DFT results

When MgZrRhIn [F-43m] is calculated with SevenNet-0 (machine-learned potential), the min. optical phonon freq. at Γ (imag. as negative) is 69.42 1/cm.
We ran SevenNet-l3i5 (machine-learned potential) on MnAu2Ag6 [P-1] and found that its min. optical phonon freq. at Γ (imag. as negative) is 60.98 1/cm.
We ran MACE-MPA-0 (machine-learned potential) on FeRuCo16 [C2/m] and found that its min. optical phonon freq. at Γ (imag. as negative) is 99.43 1/cm.
We ran DFT-PBEsol on TiAuAg [I4mm] and found that its min. optical phonon freq. at Γ (imag. as negative) is 137.7 1/cm.
We ran MACE-MPA-0 (machine-learned potential) on Ca2TaZrO6 [R3] and found that its min. optical phonon freq. at Γ (imag. as negative) is 150.7 1/cm.
When SrV10O15 [Cmce] (+3% uniaxial strain along [010]) is calculated with GAM (remark: doubtful), the min. optical phonon freq. at Γ (imag. as negative) is -27.83 1/cm.
When Cd2Hg4Se3Te3 [P3m1] is calculated with PET-OMat-S (machine-learned potential), the min. optical phonon freq. at Γ (imag. as negative) is 15.84 1/cm.
When Nb2ZnAl3 [R-3m] is calculated with DFT-PBEsol, the min. optical phonon freq. at Γ (imag. as negative) is 113.5 1/cm.
We ran MACE-MPA-0 (machine-learned potential) on CrRuFeAl [F-43m] and found that its min. optical phonon freq. at Γ (imag. as negative) is 136.9 1/cm.
We ran DFT (LDA) on NaBaCdSb [F-43m] and found that its min. optical phonon freq. at Γ (imag. as negative) is 67.23 1/cm.
We ran SevenNet-0+D3(BJ) (machine-learned potential) on C6H6N2OS2 [P21] (at 0.5 GPa) (remark: doubtful: it relaxed to a cell whose proportions differ from the given one's by over 8%) and found that its min. optical phonon freq. at Γ (imag. as negative) is 59.69 1/cm.
When Mn2Co4AlSn [R-3m] is calculated with PET-OMat-S (machine-learned potential), the min. optical phonon freq. at Γ (imag. as negative) is 133.8 1/cm.
When La2PdPtGe2N2 [P-4m2] is calculated with PET-OMat-S (machine-learned potential), the min. optical phonon freq. at Γ (imag. as negative) is 68.57 1/cm.
When SrAgAl [P-62m] is calculated with DFT-PBEsol, the min. optical phonon freq. at Γ (imag. as negative) is 49.65 1/cm.
When VMnIr2 [P4/mmm] is calculated with MACE-MPA-0 (machine-learned potential), the min. optical phonon freq. at Γ (imag. as negative) is 88.87 1/cm.
When YLuBi2 [P4/mmm] (on the lattice of YUBi2) is calculated with DFT-PBEsol, the min. optical phonon freq. at Γ (imag. as negative) is 42.85 1/cm.
We ran PET-MAD-S 1.6 (machine-learned potential) on K3Mg2F7 [I4/mmm] and found that its min. optical phonon freq. at Γ (imag. as negative) is 83.61 1/cm.
We ran LC-ωPBE on Li2BaCrO4 [I-42m] and found that its min. optical phonon freq. at Γ (imag. as negative) is 135.3 1/cm.
We ran PBEsol+D3 on ordered RbMg0.5Hg0.5F3 [Fm-3m] and found that its min. optical phonon freq. at Γ (imag. as negative) is 52.36 1/cm.
When La4AsTe7 [P-4m2] is calculated with SevenNet-0 (machine-learned potential), the min. optical phonon freq. at Γ (imag. as negative) is -53.96 1/cm.
We ran MACE-MPA-0 (machine-learned potential) on Fe9Al2Pt [P-3m1] and found that its min. optical phonon freq. at Γ (imag. as negative) is 77.29 1/cm.
When TlAlPAs [I41md] is calculated with PET-MAD-S 1.6 (machine-learned potential), the min. optical phonon freq. at Γ (imag. as negative) is -105.1 1/cm.
When Cd5Zn2Se7 [R3m] is calculated with Stillinger-Weber (force field), the min. optical phonon freq. at Γ (imag. as negative) is 28.31 1/cm.
When NaUO3 (sodium uranate(V)) [Pm-3m] is calculated with SevenNet-l3i5 (machine-learned potential), the min. optical phonon freq. at Γ (imag. as negative) is -61.95 1/cm.